Simulation summary

monoclinic TiSiO₄ [P2, monoclinic]; DFT-PBE; avg. NN distance at the Ti site (4 neighbors): 1.817 Å